Simulation summary

When Cm AlGa3N4(010) [wurtzite (11-20)] on P63/mmc WSe2(0001) is calculated with r2SCAN+rVV10 with HSE06 band edges, the VBO (AlGa3N4 − WSe2) is -1.21 eV and the CBO (AlGa3N4 − WSe2) is 1.11 eV.

When a film of rhombohedral LiCoO2(10-14) on cubic Cu3TaSe4(100) is calculated with r2SCAN+rVV10 with HSE06 band edges, the VBO (LiCoO2 − Cu3TaSe4) is -0.954 eV and the CBO (LiCoO2 − Cu3TaSe4) is 0.904 eV.

When a film of tetragonal AgLaOS(001) on TiO2(100) [P42/mnm] is calculated with r2SCAN+rVV10 with HSE06 band edges, the VBO (AgLaOS − TiO2) is 2.74 eV and the CBO (AgLaOS − TiO2) is 1.76 eV.

We ran r2SCAN+rVV10 with HSE06 band edges on a film of rhombohedral AlF3(10-11) on hexagonal MoSe2(0001) and found that its VBO (AlF3 − MoSe2) is -8.43 eV and its CBO (AlF3 − MoSe2) is 0.910 eV.